DFT results

We ran DD-PBE0 on HSE06 geometries on the vacancy–niobium complex (Vac_O–Nb_Hf) in monoclinic hafnium(IV) oxide [No. 14] (-3 charge state, total spin 1, O site with 3 bonds to Hf averaging 2.08 Å, approximate point group C1) (remark: the ground state is unsure) and found that its total hafnium spin population is 0.20 electrons, its total niobium spin population is 1.48 electrons and its total oxygen spin population is 0.32 electrons.